Simulation summary

- PbSr3O4 (Pm-3m, cubic): B1WC (remark: doubtful: it includes the strain energy of another functional's geometry) energy of mixing from SrO and PbO in the Fm-3m structure -40.90 meV/atom